Calculated properties

When an In atom (bonded to 5 O; 2.67 Å from the defect) at an O vacancy holding two H (charge +2; as one H on metal and a hydroxyl; the missing O was bonded to 2 In and 1 Ga; nearest metals Ga at 1.8 Å, In at 2.4 Å, Zn at 2.9 Å, In at 3.0 Å and In at 3.7 Å) in amorphous InGaZnO4 (cooled at 270 K/ps) is calculated with HSE06 on r2SCAN geometries (remark: such values missed their lab check, which had only other elements; a learned potential made the glass; the sign means little, as η is near 1), the ¹¹⁵In NMR quadrupolar coupling parameter C_Q is 173 MHz.